Calculated properties

iridium monosilicide (IrSi) in Pnma, No. 62, 0.2 at.% excess Si | PBEsol + transition-state theory with r2SCAN vibrations (remark: the same calculation in r2SCAN missed its lab check on diffusion in compounds; the perfect crystal would probably distort at 0 K; a lower path may exist; the crystal distorts easily, so it may depend on the cell; may not be converged with the cell's size) | Ea of Ir net-transport diffusivity (not tracer) at 300 °C, ∥ c 3.23 eV | base-10 logarithm of the net-transport diffusion coefficient of iridium along [001], as distinct from its tracer value, in cm²/s at 100 °C -47.9 | base-10 logarithm of the net-transport diffusion coefficient of iridium along [001], as distinct from its tracer value, in cm²/s at 300 °C -32.7 | base-10 logarithm of the net-transport diffusion coefficient of iridium along [001], as distinct from its tracer value, in cm²/s at 400 °C -28.5
iridium (Ir) in Fm-3m, No. 225 | r2SCAN + transition-state theory with r2SCAN vibrations (remark: this method missed its lab check on diffusion in compounds, but not in pure metals) | local Arrhenius slope at 300 °C, as an activation energy, of the net-transport (not tracer) diffusivity of Ir 4.31 eV | log10 of the mass-transport (non-tracer) diffusion coefficient of Ir in cm²/s at 100 °C -57.3 | log10 of the mass-transport (non-tracer) diffusion coefficient of Ir in cm²/s at 300 °C -36.9 | log10 of the mass-transport (non-tracer) diffusion coefficient of Ir in cm²/s at 400 °C -31.3 | pre-exponential factor of the net-transport (not tracer) diffusion coefficient of Ir 10 cm²/s | diffusion activation volume of Ir, net mass transport rather than tracer 0.88 atomic volumes